First-principles data

Formula	Space group	Case	Method	N↑ − N↓ summed over all Au atoms [electrons]	N↑ − N↓ summed over all Sb atoms [electrons]	N↑ − N↓ summed over all Si atoms [electrons]
diamond cubic Si	Fd-3m	Au on Si's site next to Sb on Si's site, charge -1, spin 1/2, about Cs symmetry	hybrid DFT (HSE06)	0.20	0.01	0.80